Task: estimate the hybrid DFT (HSE06) result for a neutral Ag-on-Zr antisite (14-fold site) in Zr4PtAg in P4/mmm (24-atom cell, from the pure elements) (remark: doubtful: it includes the strain energy of another functional's geometry).
Answer: formation enthalpy 1.2 eV

Q: What does r²SCAN+rVV10 give for neutral fluorine at an interstitial site in KBa₂O₆I in R-3, rhombohedral (30-atom supercell, referenced to the pure elements) (remark: doubtful: it includes the strain energy of another functional's geometry)?
A: The formation enthalpy is -0.7 eV.

Q: What does DFT-PBEsol give for VCo₃(0001) surface in R-3m, rhombohedral (13.9 Å slab) (remark: doubtful)?
A: The surface formation energy is 3.0 J/m^2.

Q: What does DFT (r2SCAN) give for neutral oxygen at an interstitial site in SrPdAg₄ in F-43m, cubic (24-site supercell)?
A: The largest host-atom relaxation distance is 0.570 Å.

Task: estimate the r²SCAN+SOC result for an actinium dopant on a barium site in BaY₂O₄ in Cmcm, orthorhombic (site fraction 1/4).
Answer: substitution energy E_sub 0.1 eV

Task: estimate the hybrid DFT (HSE06) result for Pb substituting for In (12-fold site) in Rh5In6 in Immm (16.7% Pb).
Answer: electronic DOS in a window of about ±0.4 eV centered on the Fermi energy 0.330 states/eV per atom

Task: estimate the DFT-PBEsol result for Pd₅S₂ in C2/c, monoclinic.
Answer: average volume per atom 15 A^3/atom

Q: What does mBEEF give for an yttrium dopant on a niobium site in Nb₂AlC MAX phase in P6₃/mmc, hexagonal (site fraction 1/16)?
A: The electronic DOS in a window of about ±0.4 eV centered on the Fermi energy is 0.353 states/eV per atom.